Calculated properties

## molybdenum complex Mo(cyclo-CCHCHCHCHCH)(CO)$_{3}$ adsorbed on the (110) face of Mo
rev-vdW-DF2 results
Mo–O bond distance in the adsorbate: 2.04 Å

## MoONCl$_{3}$ on β-Mo$_{2}$N(001) with both Mo and N atoms in the terminating layer
rev-vdW-DF2 results
remark: some starts fell apart, so it may be short-lived
Mo–O bond distance in the adsorbate: 1.86 Å